DFT results

At the r²SCAN+rVV10 level, KLiYCl5 in C2/c shows a K 3p PDOS per atom integrated over occupied states of 6.0, a centroid of the occupied K 3p PDOS (E<sub>VBM</sub> = 0) of -10.93 eV, an Y 4d PDOS per atom integrated over occupied states of 1.6, a Cl 3p PDOS per atom integrated over occupied states of 5.6 and a centroid of the occupied Cl 3p PDOS (E<sub>VBM</sub> = 0) of -1.01 eV.
At the r²SCAN level, RuPt in R-3m, No. 166 shows a mean Bader charge on ruthenium atoms of 0.17 e and a mean Bader charge on platinum atoms of -0.17 e.